{"formula": "τ-ZrH2P2O8", "xc": "r2SCAN meta-GGA", "magnetic moment [μB/atom]": 0.00}
{"formula": "Cs2GeTe4", "sg": "Pnma", "xc": "r2SCAN meta-GGA", "magnetic moment [μB/atom]": 0.00}
{"formula": "Yb3B5O12", "sg": "Pmna, #53", "xc": "HSE06 hybrid DFT", "remark": "the magnetic order is undecided", "magnetic moment [μB/atom]": 0.15}
{"formula": "Ta3GdO9", "sg": "P2_1/m, #11", "xc": "r2SCAN+rVV10", "magnetic moment [μB/atom]": 0.00}